Computed values

With r2SCAN-D4//ωB97X-D3(BJ), we obtain for the gas-phase dissociation AuMe2(PMe3) → AuMe2 + PMe3 (remark: not checked against measurements) a bond strength (BDE, 0 K) of 1.18 eV.
With PBE0-D3(BJ)//ωB97X-D3(BJ), we obtain for the gas-phase dissociation CoF2(OH) → CoF(OH) + F (remark: not checked against measurements) a bond strength (BDE, 0 K) of 3.22 eV.
Calculations on the gas-phase dissociation CH2FCHF2 → CHF2CHF + H (parent molecule: 1,1,2-trifluoroethane) with ωB97M-V//ωB97X-D3(BJ) (remark: not checked against measurements) yield a bond strength (BDE, 0 K) of 4.27 eV.
Calculations on the gas-phase dissociation PO(OH) → P(OH) + O with ωB97M-V//ωB97X-D3(BJ) (remark: not checked against measurements) yield a bond strength (BDE, 0 K) of 7.21 eV.
Calculations on the gas-phase dissociation SnCl2(NCMe) → SnCl2 + MeCN (NCMe: acetonitrile) with ωB97M-V//ωB97X-D3(BJ) (remark: not checked against measurements) yield a bond strength (BDE, 0 K) of 0.63 eV.
With CCSD(T)//ωB97X-D3(BJ), we obtain for the gas-phase dissociation InH3(OH2) → InH2(OH2) + H (remark: not checked against measurements) a bond strength (BDE, 0 K) of 3.12 eV.
Calculations on the gas-phase dissociation VOF → VO + F with B2GP-PLYP-D3(BJ)//ωB97X-D3(BJ) (remark: not checked against measurements) yield a bond strength (BDE, 0 K) of 5.66 eV.
Calculations on the gas-phase dissociation PHCl → PCl + H with ωB97M-V//ωB97X-D3(BJ) (remark: not checked against measurements) yield a bond strength (BDE, 0 K) of 3.08 eV.
With CCSD(T)//ωB97X-D3(BJ), we obtain for the gas-phase dissociation Hacnac → CH3NHC(CH)CH3 + CH3CO (parent molecule: 4-methylamino-3-penten-2-one) (remark: not checked against measurements) a bond strength (BDE, 0 K) of 4.56 eV.
With PBE0-D3(BJ)//ωB97X-D3(BJ), we obtain for the gas-phase dissociation Ni(dmamp)2 → Ni(dmamp) + dmamp (dmamp: 1-dimethylamino-2-methyl-2-propoxo) (remark: not checked against measurements; the double hybrid and the other functionals disagree) a bond strength (BDE, 0 K) of 4.26 eV.
With PBE0-D3(BJ)//ωB97X-D3(BJ), we obtain for ZrF(OH) → Zr(OH) + F (gas phase) (remark: not checked against measurements; a ground state's spin is unsure) a bond strength (BDE, 0 K) of 6.74 eV.
With r2SCAN-D4//ωB97X-D3(BJ), we obtain for the gas-phase dissociation Si(NH2)(OMe)2 → Si(OMe)2 + NH2 (remark: not checked against measurements) a bond strength (BDE, 0 K) of 2.57 eV.